[DFT (PBEsol)] α-cristobalite SiO2(101) surface with 4.9 single silanol groups per nm², band of the O-H stretch of weakly hydrogen-bonded OH bonded to Si (the higher in wavenumber of 2 such; one mode per cell) at the reacting site after the step O-MoOCl3* + NH3 → O-MoOCl2(NH2)* + HCl (earlier: MoOCl4 binds at O-H and loses Cl as HCl), lateral cell size 1.6 nm² (remark: not checked against measurements; the product may have lower forms): infrared intensity per cell for polarization perpendicular to the surface = 1.5 km/mol
[rev-vdW-DF2 on r2SCAN+rVV10 geometries] one S atom on suspended graphene containing a double vacancy with its 4 rim C atoms replaced by N (remark: barely checked against measurements): binding energy Eb at the lowest-energy site (with respect to the isolated atom, positive for binding) = 2.34 eV, ΔE_trap at the deepest site (relative to a pristine-sheet adatom, negative if trapped) = -1.50 eV
[DD-r2SCAN] 4H-carborundum, (Cl_C + Mg_Si) complex, lowest formation energy configuration for each q (remark: not checked against measurements): minimum eigenvalue of the elastic dipole tensor P(q = +1), electron chemical potential at the VBM (positive for a defect that expands the host) = 16.8 eV, middle eigenvalue of the elastic dipole tensor, charge state +1, EF at the valence band maximum (positive for lattice expansion) = 23.7 eV, P1 in the +1 charge state for EF = Ev (elastic dipole principal values ordered P1 ≥ P2 ≥ P3, positive for dilatation of the crystal) = 27.1 eV
[PBEsol ΔSCF on r2SCAN+rVV10 geometries] clean Cu(100) surface, surface Cu atom (bonded to 8 Cu, and to I of the adsorbate; 0.1 Å above the adsorbate-free surface's top heavy atom; one of 6 alike) beside reacted SiH2I2 (split into SiH2 (on Cu) and 2 × I (on Cu)), adsorbate coverage of 0.99 per nm² (remark: its lab check passed, but had no case like this; other products may be lower): Cu 2p3/2 binding energy (referenced to the Fermi level, calibrated to one measured line) = 932.57 eV, ΔEB(Cu 2p3/2) relative to the substrate line = -0.24 eV
[ωB97M-V/SMD//B3LYP-D4] the first transition state in the aqueous cleavage of the Si-Si bond of SiH(OSiH3)(SiH3)-SiH3 (a cluster model of silicon's native oxide) by water (helped by H3PO4), 3 further explicit waters, etchant at 1 mol/L, associative path; at this point: Si-O forms and H transfer: Wiberg bond index of the Si–Si bond to the leaving group = 0.87, IAO charge on the central Si atom = 0.78 e, IAO atomic charge on the departing Si atom = 0.24 e, Wiberg bond index of the forming Si–O bond = 0.45
[ωB97M-V/SMD//B3LYP-D4] H3O⁺-mediated Si–N hydrolysis in the SiN_x cluster model SiF3-NHSiH3 in aqueous acid, 6 additional explicit H₂O, etchant at 1 mol L⁻¹, associative reaction path (remark: this method missed its lab check): electronic energy of INT3 (adduct) relative to the separated reactants = -84.8 kJ mol⁻¹, electronic energy ΔE of the product complex referenced to the free reactants = -101.2 kJ mol⁻¹
[PBE0-D3(BJ)//ωB97X-D3(BJ)] the gas-phase ion-pair formation e⁻ + MnCp(CO)2(PF3) → Mn(CO)2(PF3)⁺ + Cp⁻ + e⁻ (remark: not checked against measurements; the double hybrid and the other functionals disagree): thermochemical threshold Eth(0 K) = 9.46 eV
[DFT (r2SCAN)] dititanium nitride (Ti2N) (P42/mnm), diffusion of interstitial argon, Ar at the maximum of the energy profile for [001] diffusion, with 8 Ti and 4 N as neighbors: shortest Ar-Ti interatomic distance = 2.31 Å, shortest Ar-N interatomic distance = 2.62 Å, d(Ar–nearest ideal Ti site) = 1.93 Å, Ar hop length = 1.21 Å
[hybrid DFT (HSE06)] HfSiO4 (I41/amd), Al on Si's site next to P on Si's site, charge -1, spin 1/2, about C1 symmetry, nucleus: Hf with 8 O at 2.10 to 2.27 Å, 3.49 Å from the atom with the most spin (remark: this charge is never the stable one): integrated spin magnetization in the atom's Voronoi volume = 0.008 electrons, d contribution to the site's PAW-sphere spin magnetisation = 0.008 electrons
[rev-vdW-DF2 on r2SCAN+rVV10 geometries] non-crystalline GeSe, reaction Ge-Se + H2 → Ge-H + H-Se of one molecule with one Ge-Se bond, single typical bond, r = 2.38 Å, nearest neighbors 2 Se + 2 Ge for the attacked Ge and 2 Ge for the leaving Se, θ(Ge–Se–Ge) = 105° (remark: not checked against measurements; a learned potential made the glass): insertion energy of the intact molecule from the gas phase to a site beside the bond in the empty glass = 0.59 eV
[r2SCAN ΔSCF on HSE06 geometries] amorphous HfO2 on amorphous Al2O3, O atom (bonded to 1 Al at 1.70 Å and 1 Hf at 1.90 Å with an angle of 147°; 1.5 Å from the defect's centre; 0.4 Å into the amorphous Al2O3 from the interface) at an O vacancy (charge +2; 0.5 Å into the amorphous Al2O3 from the interface) in a stack (remark: atoms' shifts narrowly missed their lab check; one small model of the interface; includes a wider rearrangement of the stack): oxygen 1s binding energy minus its average over the interior of the amorphous Al2O3 lacking the defect = -0.32 eV
[r2SCAN-D4//ωB97X-D3(BJ)] gas-phase dissociative electron attachment e⁻ + GaMe3(thf) → GaMe2(thf) + CH3⁻, thf: tetrahydrofuran (remark: not checked against measurements): thermochemical threshold Eth(0 K) = 3.26 eV
[r2SCAN ΔSCF on r2SCAN+rVV10 geometries] clean c-TaN(100) with a distorted structure, surface Ta atom (bonded to 5 N, and to Pt of the adsorbate; 0.5 Å below the adsorbate-free surface's top heavy atom) beside intact adsorbed Pt(MeCp)Me3, adsorbate coverage of 0.65 per nm² (remark: its lab check passed, but had no case like this; the thin slab distorts; the surface is metastable, as it has a lower form; partly dissociated, with a bond stretched by over 18%; the slab is probably too thin, so it may be 0.4 eV off; its calibration, in a metal, may not carry over): Ta 4f7/2 binding energy (referenced to the Fermi level, calibrated to one measured line) = 24.10 eV
[HSE06 on r2SCAN geometries] non-crystalline In–Ga–Zn oxide with [In]:[Ga]:[Zn] = 5:1:6, O atom (bonded to 3 In and 1 Zn at 2.11 to 2.19 Å), undefected host, quenched structure no. 5 (remark: such values missed their lab check; a learned potential made the glass; the sign means little, as η is near 1): ¹⁷O quadrupole coupling constant (C_Q) = 2.32 MHz
[r2SCAN + one-dimensional multiphonon theory with HSE06 coupling] alpha-aluminum(III) oxide, Ta_i center, spin state with total moment 1 μB for defect charge +4 and 0 μB for defect charge +3 (remark: the same atoms are lower as another defect; an unsure charge correction; one vibration describes it poorly; other routes probably dominate; depends on where the coupling is taken; such values missed their lab check badly, and real capture can be far faster): electron trapping cross-section at 300 K, direct multiphonon mechanism, trap charge +4 before capture = 8.2e-20 cm²
[rev-vdW-DF2] NH2NH adsorbed on Ru(0001) precovered with 1.3 chd per nm², 1.59 nm² cell, chd: 1,3-cyclohexadiene (remark: the search may have missed a lower arrangement of the layer): smallest bond length between N of the adsorbate and Ru of the surface = 2.11 Å, d_N–H of the adsorbed species = 1.03 Å, intra-adsorbate N–N bond length = 1.45 Å
[HSE06 on r2SCAN geometries] indium monophosphide (InP) (F-43m), Cd_In at the In core of the 90° Shockley partial dislocation, Burgers vector 1/6⟨112⟩, line along ⟨110⟩, glide plane (111), core structure: glide set, with the double-period reconstruction, one defect per 16.7 Å of line (remark: not checked against measurements): most stable charge state at the dislocation core with the Fermi level 64% of the way up the gap = 1 e, most stable charge state in the bulk with the Fermi level 64% of the way up the gap = -1 e
[r2SCAN on HSE06 geometries] ferroelectric orthorhombic hafnium(IV) oxide, (Ta_Hf + Y_Hf) complex, charge -1, spin 1/2, about C1 symmetry, nucleus: Y with 7 O at 2.19 to 2.35 Å, part of the defect, 3.7 Å from the atom with the most spin (remark: hardly checked against measurements for such a metal; the electron may be partly the host's own; the isotropic part lacks core polarization): isotropic HFCC of ⁸⁹Y = -0.11 MHz, Y-89 axial HFCC b (A∥ = a_iso + 2b) = -0.09 MHz
[DFT (PBEsol)] nickel monosilicide (NiSi) (Pnma), Al randomly substituted for Si, Si-site fraction 12%, overall site fraction 6.2/100: crystallographic density Dx = 6.02 g/cm³, relative volume difference from the pristine crystal with the same number of sites (uncertain by 0.5 percentage points or more) = 1.0 %
[LAK on r2SCAN geometries] amorphous ternary oxide containing gallium and zinc in a mole ratio of 1 to 2, Zn atom (bonded to 4 O; 3.03 Å from the defect) at interstitial H (charge -1; as H on metal; nearest metals Zn at 1.6 Å, Zn at 1.7 Å, Ga at 2.7 Å, Zn at 3.0 Å and Ga at 3.5 Å) (remark: such values missed their lab check; a learned potential made the glass; usually not the lowest form at this charge; includes a lasting rearrangement of the glass): nuclear quadrupole coupling constant C_Q of ⁶⁷Zn = -22.4 MHz
[r2SCAN+rVV10] bare C54-TiSi2(001), O atom (bonded to C, and to Si and Ti of the surface; one of 2 alike) of intact adsorbed Mo(CO)6, coverage 0.64 per nm² (remark: the thin slab distorts; the surface is metastable, as it has a lower form; at best metastable, as a reacted form is lower): bonded O–C distance = 1.48 Å, distance from adsorbate O to the bonded surface Si atom = 1.77 Å, distance from adsorbate O to the bonded surface Ti atom = 2.14 Å, Δz above the uppermost heavy atom of the adsorbate-free surface = 1.3 Å
[DFT (r2SCAN)] non-crystalline In–Ga–Zn oxide with [In]:[Ga]:[Zn] = 1:3:2, O atom (neighbours Ga at 1.79 Å (which has 4 O), Ga at 1.96 Å (5 O), In at 2.33 Å (4 O); 3.23 Å from the defect) at an O vacancy with one H 2.5 Å away (charge -1; as H on metal; the missing O was bonded to 2 In, 1 Ga and 1 Zn; the metals nearest to the vacant site are In at 1.8 Å, In at 1.9 Å, Ga at 2.3 Å, Zn at 2.5 Å and Zn at 3.7 Å) (remark: not checked against measurements; a learned potential made the glass; metals trap two of the electrons, and in HSE06 such forms are almost never as stable as charge +1; without the cell's charged background, about 0.2 eV higher per unit of positive charge; with the core hole its sign may differ): O 1s XPS binding energy shift (initial-state approximation) referenced to the mean of all O sites in the defect-free film = -0.38 eV, change in the atom's initial-state O 1s binding energy on introducing the defect = -0.52 eV
[RPBE//rev-vdW-DF2] the reaction CCHCHO* + O* → CCHCO* + OH* on Pt(111): ΔE‡ from the separately adsorbed reactants = 1.29 eV
[hybrid DFT (HSE06)] dysprosium sesquioxide (Dy2O3) (Ia-3), B_i center (remark: a lower state may be missing; a charge may not be stable; a further charge may be stable; this method missed its lab check): lowest stable charge state q = -3 e
[HSE06 on r2SCAN geometries] elemental silicon (Si) (Fd-3m), K_i at the core of the undissociated screw dislocation, Burgers vector 1/2⟨110⟩, line along ⟨110⟩, core structure: glide set, reconstructed with a double period, one defect per 15.4 Å of line (remark: not checked against measurements): stable q (core site, EF − EV = Eg/2) = 1 e, most stable charge state in the bulk with the Fermi level at mid-gap = 1 e, +1/-1 charge-state transition energy in the bulk crystal, away from the dislocation, referenced to the bulk valence band edge = 0.87 eV
[HSE06 ΔSCF on r2SCAN geometries] tetragonal germanium(IV) oxide, (F_O + Sb_Ge) complex, charge 0, atom: O with 2 Ge at 1.82 to 1.86 Å and 1 Sb at 2.05 Å, 2.1 Å from the defect (remark: such values missed their lab check): O 1s core-level shift relative to the perfect crystal = -0.74 eV
[DFT (r2SCAN)] hafnium metal (Hf) (P63/mmc), under (10-10)[-12-10] shear, all other stress components relaxed: ΔV/V0 at shear strain γ = 12.2% = 0.1 %, ΔV/V0 at shear strain γ = 14% = 0.1 %
[LAK on r2SCAN geometries] non-crystalline In–Ga–Zn oxide with [In]:[Ga]:[Zn] = 1:2:1, In atom (bonded to 5 O; 3.73 Å from the defect) at an O vacancy holding two H (charge +2; as one H on metal and a hydroxyl; the missing O was bonded to 2 In, 1 Ga and 1 Zn; nearest metals Zn at 2.0 Å, In at 2.2 Å, In at 2.3 Å, Ga at 2.5 Å and In at 3.4 Å) (remark: such values missed their lab check, which had only other elements; a learned potential made the glass): C_Q(¹¹⁵In) = 408 MHz
[DFT (r2SCAN)] amorphous Ga-Zn oxide (Ga:Zn = 2:1), O atom (bonded to 3 Ga; 2.53 Å from the defect) at interstitial H (charge -1; as a hydroxyl; nearest metals Ga at 2.4 Å, Ga at 2.4 Å, Ga at 2.7 Å, Zn at 2.8 Å and Ga at 3.1 Å) (remark: such values missed their lab check; a learned potential made the glass; metals trap two of the electrons; includes a lasting rearrangement of the glass): ¹⁷O quadrupole coupling constant (C_Q) = 5.75 MHz, quadrupole asymmetry parameter η = 0.50
[hybrid DFT (HSE06)] interstitial O near the interface of amorphous HfO2 on amorphous In3GaZn2O8, 5.1 Å into the amorphous HfO2 from interface 1, bonded to 2 Hf + 1 O at charge 0, bonded to 3 Hf at charge -2 (remark: one site in one model; a metastable level; includes a wider rearrangement of the stack; this method missed its lab check; includes rebonding): mass-weighted structural difference between the equilibrium geometries in charge states 0 and -1 = 15.8 amu^½ Å
[HISS + transition-state theory with a kT/h prefactor] In dangling bond (backed by two As and two O) near the Al2O3/In-terminated InAs(001) interface, 1.0 Å into the InAs from interface 1, the upper cation-terminated (001) face of InAs against Al2O3, total charge +1, reaction: In-H + H on an anion → bare In + H2 (remark: one path at one site in one model; may include a change elsewhere in the stack; not checked against measurements): log10 of the backward rate constant in s⁻¹, including ZPE correction, at 125 °C = 1.2, log10 of the backward rate constant in s⁻¹, including ZPE correction, at 400 °C = 6.2
[r2SCAN with HSE06 band edges] orthorhombic tritantalum pentanitride, Pd_Ta center, at the 4c position, 6 × N at ⟨d⟩ = 2.08 Å (remark: a lower state may be missing; less sure for a partly filled d or f shell): (-1/-2) level relative to the valence band maximum = 1.40 eV, (-1/-2) level's depth below the conduction band minimum = 0.87 eV, (-2/-3) level relative to the valence band maximum = 1.67 eV, (-2/-3) level's depth below the conduction band minimum = 0.60 eV